{"formula": "Hf2ZrO5S", "sg": "P21/c", "xc": "HSE06", "calculated direct gap Eg^dir [eV]": 2.94}
{"formula": "Li₂Sr₃B₂₆", "sg": "Pbam", "xc": "HSE06", "calculated direct gap Eg^dir [eV]": 0.99, "calculated band gap including spin-orbit coupling [eV]": 0.88}
{"formula": "Sn6SiO8", "sg": "P63mc", "xc": "HSE06", "calculated direct gap Eg^dir [eV]": 2.54}
{"formula": "Sc₃TaO₇", "sg": "C222₁", "xc": "HSE06", "calculated direct gap Eg^dir [eV]": 5.22, "calculated band gap including spin-orbit coupling [eV]": 5.07}
{"formula": "CsBa₂Pu₂O₆F", "sg": "Cmcm", "xc": "HSE06", "calculated direct gap Eg^dir [eV]": 2.54, "calculated band gap including spin-orbit coupling [eV]": 2.30}
{"formula": "Cd₄TeSe₃", "sg": "I4̄2m", "xc": "HSE06", "calculated direct gap Eg^dir [eV]": 1.43, "calculated band gap including spin-orbit coupling [eV]": 1.25}
{"formula": "Na₂CaTaAs₃", "sg": "Pnma", "xc": "HSE06", "calculated direct gap Eg^dir [eV]": 1.56}
{"formula": "Cs₂Li₈Se₃S₂", "sg": "I4/mmm", "xc": "HSE06", "calculated direct gap Eg^dir [eV]": 3.31, "calculated band gap including spin-orbit coupling [eV]": 3.20, "crystallographic density Dx [g cm⁻³]": 3.21, "energy relative to competing phases [meV atom⁻¹]": 37}
{"formula": "LiBaP", "sg": "P6̄m2", "xc": "HSE06", "calculated direct gap Eg^dir [eV]": 1.36, "calculated band gap including spin-orbit coupling [eV]": 1.36, "crystallographic density Dx [g cm⁻³]": 3.86, "energy relative to competing phases [meV atom⁻¹]": 39}
{"formula": "Na₂Ga₂O(BO₃)₂", "sg": "P3̄1c", "xc": "HSE06", "calculated direct gap Eg^dir [eV]": 5.67}
{"formula": "Mg₄TeSe₃", "sg": "P4/nmm", "xc": "HSE06", "calculated direct gap Eg^dir [eV]": 2.09}
{"formula": "CsRbNaTlF₆", "sg": "F4̄3m", "xc": "HSE06", "calculated direct gap Eg^dir [eV]": 5.67, "calculated band gap including spin-orbit coupling [eV]": 5.64}
{"formula": "wurtzite CoO", "sg": "P6₃mc", "xc": "HSE06", "calculated direct gap Eg^dir [eV]": 2.25}
{"formula": "Na₂CuP", "sg": "Pnma", "xc": "r2SCAN", "calculated direct gap Eg^dir [eV]": 1.19}
{"formula": "YZn3AlTi3O12", "sg": "R-3", "xc": "HSE06", "calculated direct gap Eg^dir [eV]": 3.93}
{"formula": "2H-AuAlO₂", "sg": "P6₃/mmc", "xc": "HSE06", "calculated direct gap Eg^dir [eV]": 2.64, "calculated band gap including spin-orbit coupling [eV]": 1.71}